Al2O3 [Cmc21], (100) surface, 9.7 Å film by optB88-vdW → electron affinity (EA) 6.31 eV [experiment: Al2O3 (amorphous): electron affinity 3 eV]